Computed values

With r²SCAN+rVV10, we obtain for C₇H₆ClFN₂S (space group #2) an energy above the convex hull of 280 meV/atom, an energy of cohesion of 4.80 eV atom⁻¹ and a ρ_calc of 1.67 g/cm³.
With r2SCAN, we obtain for Ba2YbAg5S6 (space group C2/m) an average Bader charge of Ag of 0.35 e, an average Bader charge of Ba of 1.49 e, an average Bader charge of Yb of 1.82 e and an average Bader charge of S of -1.09 e.
Calculations on BaSrH4 (space group P4/mmm) with r2SCAN yield a formation enthalpy of -0.60 eV atom⁻¹.
Calculations on Sr₂CuTaO₆ (space group #225) with r2SCAN yield a mean Bader atomic volume of strontium of 15.7 Å³, a mean Bader atomic volume of copper of 7.3 Å³, a mean Bader atomic volume of tantalum of 8.7 Å³ and a mean Bader atomic volume of oxygen of 12.4 Å³.